Calculated properties

DFT (PBEsol) predicts that V2GeO [Cmmm] (P = 4 GPa) has a longest Ge bond length in the first coordination shell of 2.596 Å and a relative change in volume ΔV/V0 of -2.729 %.

DFT (r2SCAN) predicts that vanadium nickel silicide (VNiSi) [F-43m] has a volume of 13 Å^3/atom.

DFT (r2SCAN) gives antiperovskite Sr3SnO [Pm-3m] a GH of 39.86 GPa, a Hill-averaged Young's modulus of 94.02 GPa, a C11 of 98.05 GPa, a C12 of 24.28 GPa, a C44 of 41.98 GPa and an isotropic Poisson ratio (VRH) of 0.179.

PW91 gives α-quartz GeO2 (+0.75% [11-20] uniaxial strain) a theoretical bandgap energy of 3.1 eV. When unstrained GeO2 (hexagonal, quartz type, P3121) is measured, the band gap is 6.6 eV.

DFT (PBEsol) gives MgSO [R3m] a length of lattice vector a of 3.556 Å, a lattice constant c of 11.88 Å, a mass density of 2.771 g/cc, a mean distance to the closest neighbouring atom of 1.883 Å, a min. O–1NN distance of 1.719 Å and a longest O bond length in the first coordination shell of 1.719 Å.

DFT (LDA) predicts that ordered MgTe0.25Se0.75 [R3m] (-3% equibiaxial strain in (0001)) has a theoretical Eg^dir of 1.134 eV.

DFT (r2SCAN) gives AlB2As3 [P3m1] a GH of 80.88 GPa, a Hill-averaged Young's modulus of 193.2 GPa, a C11 of 213.7 GPa, a C12 of 42.22 GPa and a C13 of 42.41 GPa.

GFN1-xTB (tight binding) gives SnSi5N8 [R-3m] (remark: without LO-TO splitting) a maximum zone-center phonon frequency (no LO-TO splitting) of 776 cm^-1.